Simulation summary

wurtzite gallium mononitride, P-vacancy pair (PN–VN), in its lowest form at each charge by DD-r²SCAN (remark: not checked against measurements) -> relaxation volume (charge +1, Fermi level at the valence band top) 13.1 Å³, relaxation volume (charge +1, Fermi level at the conduction band bottom) 19.1 Å³, slope of the formation energy with tensile biaxial strain in the (001) plane (charge +1, Fermi level at the valence band top) -236 meV/%, slope of the formation energy with tensile strain under uniaxial stress along [100] (charge +1, Fermi level at the valence band top, minimum over orientations) -110 meV/%, slope of the formation energy with tensile strain under uniaxial stress along [100] (charge +1, Fermi level at the valence band top, maximum over orientations) -44 meV/%
cubic Au (gold) (No. 225), freestanding 1.56-nm-diameter nanowire oriented along the [100] direction, 45 atoms per repeat, 300 K, current along the wire by r²SCAN (remark: not checked against measurements) -> ballistic conductance 16.9 G₀, ballistic conductance per cross-sectional area 0.685 ×10¹⁵ S/m², ratio to the bulk's ballistic conductance per area 0.790, ratio to the bulk's conductivity (at the same constant relaxation time) 0.686
RuAl (Pm-3m), in tension along [221], other stresses relaxed by r²SCAN (remark: run without spin, though a magnetic state lies lower at the highest stress) -> lowest phonon frequency (over a small supercell's wavevectors without the translations, negative if imaginary, at 10% tensile strain) 2.27 THz, lowest phonon frequency (over a small supercell's wavevectors without the translations, negative if imaginary, at 12.5% tensile strain) 1.54 THz
C2H2 adsorbed on W(110) by rev-vdW-DF2 -> shortest bond from adsorbate C to surface W 2.15 Å, C-H bond length within the adsorbate 1.10 Å, C-C bond length within the adsorbate 1.44 Å
amorphous In-Ga-Zn oxide (In:Ga:Zn = 3:1:2), O atom (bonded to 3 In and 1 Zn; 3.88 Å from the defect) at an O vacancy holding one H (charge -1; as H on metal; the missing O was bonded to 2 In and 1 Ga; nearest metals Ga at 1.8 Å, In at 2.2 Å, In at 2.4 Å, Ga at 3.4 Å and Zn at 3.5 Å) by LAK on r²SCAN geometries (remark: such values missed their lab check; a learned potential made the glass; it may ionize in a larger cell; metals trap two of the electrons, and in HSE06 such forms are almost never as stable as charge +1) -> quadrupole coupling C_Q of ¹⁷O -1.44 MHz
hydroxyl-covered monoclinic HfO2(-111) with OH densities of 2.3 nm⁻² (terminal) and 2.3 nm⁻² (bridging), surface O atom (bonded to H and 2 Hf, and to Hf of the adsorbate; 0.5 Å below the adsorbate-free surface's top heavy atom) beside reacted HfI4 (split into HfI3 (on Hf and O) and I (on Hf)), coverage 0.76 per nm² by r²SCAN+rVV10 (remark: other products may be lower) -> bond length O-H 0.97 Å, shortest bond length O-Hf 2.30 Å, longest bond length O-Hf 2.36 Å, bond length O-Hf (to the adsorbate) 2.24 Å
gas-phase reaction InCl2(OMe) → InCl(OMe) + Cl by ωB97M(2)//PBE0-D3(BJ) (remark: not checked against measurements) -> bond dissociation enthalpy at 298 K 364.0 kJ/mol
non-crystalline In–Ga–Zn oxide with [In]:[Ga]:[Zn] = 10:1:1, O atom (bonded to 4 In; 2.66 Å from the defect) at interstitial H (charge -1; as H on metal; nearest metals In at 1.9 Å, In at 1.9 Å, In at 2.4 Å, Zn at 2.7 Å and In at 3.0 Å) by r²SCAN (remark: such values missed their lab check; a learned potential made the glass; usually not the lowest form at this charge) -> quadrupole coupling C_Q of ¹⁷O -2.22 MHz, field-gradient asymmetry η 0.25
Mg-doped GaN (P63mc, 2.78% of Ga sites substituted, 1.2×10²¹ cm⁻³), periodic array of neutral dopants, at the undoped r2SCAN lattice, no spin-orbit coupling by r²SCAN (remark: the same calculation in HSE06 missed its lab check) -> rise of the absorption edge 0.293 eV, optical effective mass of the holes 1.62 m_e, unscreened plasma energy 1.02 eV
amorphous InGaZnO4, O atom (neighbours Ga at 1.89 Å (which has 4 O), Ga at 1.92 Å (4 O), In at 2.20 Å (5 O), Zn at 2.20 Å (5 O); 2.54 Å from the defect) at an O vacancy (charge +2; the missing O was bonded to 3 In and 1 Ga; nearest metals Ga at 2.2 Å, In at 2.2 Å, In at 2.3 Å, In at 2.6 Å and Ga at 3.4 Å) by LAK ΔSCF on r²SCAN geometries (remark: not checked against measurements; a learned potential made the glass; without the cell's charged background, about 0.2 eV higher per unit of positive charge) -> core-level O 1s binding-energy shift (relative to its element's mean in the defect-free film) 1.27 eV
interstitial H in amorphous In-Ga-O with an In/Ga atomic ratio of 2/1, charge -1, as a hydroxyl whose O is bonded to In at 2.15 Å, In at 2.30 Å, In at 2.56 Å, with the next O 2.19 Å from H by r²SCAN (remark: a learned potential made the glass; this method's wavenumbers just missed their lab check) -> harmonic O-H stretch wavenumber 3706 cm-1, O-H bond length 0.967 Å, Bader charge of H 0.57 e
reaction IrH(PF3)4(g) + SiH4(g) → IrSi(s) + 4 PF3(g) + 5/2 H2(g) by r²SCAN+rVV10//rev-vdW-DF2 (remark: this method missed its lab check, putting depositions too far uphill) -> electronic reaction energy 1.42 eV, reaction free energy with each gas at 1 bar (200 °C) -2.00 eV, reaction free energy with each gas at 1 bar (300 °C) -2.64 eV, reaction free energy with each gas at 1 bar (400 °C) -3.27 eV
amorphous SiOCN (hydrogen content 11 at.%, cell composition Si40O40N18C10H14), one NH3 molecule by transition-state theory on rev-vdW-DF2 on r²SCAN+rVV10 geometries (remark: not checked against measurements; the glass is a bond-switching model; may hold only below about 10^1 Pa; uncertain by an order of magnitude or more; a real film may be far more permeable) -> log10 of the permeability in mol/(m s Pa) (dilute gas, 25 °C, median over 5 cells) -26.3
Si(100)-(2×1), with one Cl on each dimer atom, etch step Cl2(g) → Cl (on the site's neighbour Si) + Cl (on the site's own Si), with the surface's Si-Si (the named bond) parted (the first reaction of Cl2 near the Si-Si dimer bond of (*O)(*Si)(*SiCl)SiCl; O inserted in one of its back bonds), 1.18 nm² cell by RPBE//r²SCAN+rVV10 (remark: r2SCAN+rVV10 missed its lab check on barriers; another bond may react more easily) -> activation barrier (from the adsorbed state) 1.06 eV, transition-state energy (relative to the separated reactants) 1.18 eV, reverse barrier 1.96 eV, overall barrier (largest rise from any state to a later one) 1.18 eV
gaseous CoCl2(AsH3), name: (arsine)dichlorocobalt by ωB97M-V//ωB97X-D3(BJ) (remark: not checked against measurements) -> vertical ionization energy 9.59 eV, vertical electron affinity 1.92 eV, adiabatic electron affinity 2.10 eV, anion vertical detachment energy 2.32 eV
cubic In2RhLi (No. 225) by HSE (remark: not checked against measurements) -> ballistic conductance per area (across the (001) plane) 0.803 ×10¹⁵ S/m², ballistic conductance per area (across the (110) plane) 0.773 ×10¹⁵ S/m², ballistic conductance per area (across the (111) plane) 0.807 ×10¹⁵ S/m², ballistic conductance per area (mean over all planes) 0.794 ×10¹⁵ S/m²
Mo_6 on O-terminated TiN(111), O filling every site of the next N layer, lowest heaped or upright form by r²SCAN+rVV10 (remark: an idealized termination) -> shortest Mo-Mo distance within the cluster 2.18 Å, shortest distance to a surface O atom 2.04 Å, net Bader charge on the cluster 2.43 e, net Hirshfeld spin moment on the cluster 0.9 μB, adhesion energy against the free cluster frozen in this shape (positive if bound) 7.91 eV
Cr–In pair (neutral atoms, isolated), lowest electronic state found, relative to the separate atoms by scalar-relativistic LDA (remark: not checked against measurements) -> interaction energy (0.25 Å apart) 11858.4 eV, interaction energy (0.3 Å apart) 7616.5 eV, interaction energy (0.35 Å apart) 5123.9 eV, interaction energy (0.4 Å apart) 3576.8 eV, interaction energy (0.45 Å apart) 2580.6 eV, interaction energy (0.5 Å apart) 1910.6 eV
reaction Ru(CH3C(CH2)C(CH2)CH2)(CO)3* → Ru(CO)3* + CH3C(CH2)C(CH2)CH2* on Ru/Si-terminated CsCl-type RuSi(110) by RPBE//rev-vdW-DF2 -> activation barrier from the adsorbed reactant 0.49 eV
amorphous Si3N4, surface groups: 4.3 NH2/nm² + 4.3 NH/nm², reaction RuCpEt(CO)2 → RuC9H10O2* (in which the surface's Si-N bond parts; RuCpEt(CO)2 = dicarbonyl(cyclopentadienyl)(ethyl)ruthenium) at a full inhibitor layer of acetylacetone (enol) (bound by Hacac + NH2* → C5H7O2* + NH3; 3.4 per nm²), less one molecule per cell,, 1.16 nm² cell, gas at 10 Pa by transition-state theory on HSE06-D3(BJ)//r²SCAN+rVV10 (remark: not checked against measurements; its edge-sharing tetrahedra may be unusually reactive; one patch of a glass that a learned potential made; the slab has a lower form; with estimated vibrations) -> log10 of the rate constant of the reaction from the adsorbed state in s⁻¹ (250 °C) -10.0
Al3Sc (Pm-3m), free-standing 0.47 nm thick (111) film, 2 atomic layers by PBEsol on rescaled r²SCAN geometries -> density of states at the Fermi level 1.09 states/(eV atom)
F on O's site in a stack of orthorhombic Hf0.5Zr0.5O2 between TiN(111) electrodes with 5.6 more O per nm², 2.0 Å from the electrode's outer plane at interface 1, at a site bonded to 2 Hf + 3 Ti, 6.3×10¹³ per cm² by GGA-PBEsol (remark: one site in one model; the defect moves or rebonds away from this site) -> number of Bader electrons that the electrode gains from the defect 0.35, Bader charge of the F atom -0.83 e
EtOH adsorbed on bare Cu2O(111), coverage 0.81 per nm², intact by r²SCAN+rVV10 -> shortest bond from adsorbate O to surface Cu 1.92 Å, shortest hydrogen bond (O-H···O, from the adsorbate's H to the acceptor) 1.87 Å, largest change in C-O bond length on adsorption 0.029 Å, largest change in O-H bond length on adsorption 0.026 Å
gas-phase dissociation TaF5(OMe2)⁺ (in loosely held pieces) → TaF5 + Me2O⁺ by ωB97M-V//ωB97X-D3(BJ) (remark: not checked against measurements) -> dissociation energy at 0 K 0.33 eV